DFT results

Within rVV10, monoclinic YLuTa2S8 (P2/m) (SL with (m, n) = (2, 2)) is found to have a volume of 23 Å³ per atom.
Nb2Mo2C3 (R3m) (4 + 4 superlattice) was studied in r²SCAN, where its volume equals 12 Å³ per atom.